Strontium at the gallium position (Sr_Ga) in GaN (charge 0, spin 1/2, about Cs symmetry, nucleus: Ga with 4 N at 1.92 to 1.98 Å, 1.98 Å from the atom with the most spin) was studied in hybrid DFT (HSE06), where its quadrupole coupling eQVzz/h of ⁶⁹Ga equals 26.9 MHz, its field-gradient asymmetry η equals 0.41, its net spin on the atom (in its Voronoi cell) equals -0.005 electrons, its net s spin on the atom (in its PAW sphere) equals -0.004 electrons, its net p spin on the atom (in its PAW sphere) equals -0.011 electrons and its net d spin on the atom (in its PAW sphere) equals 0.008 electrons.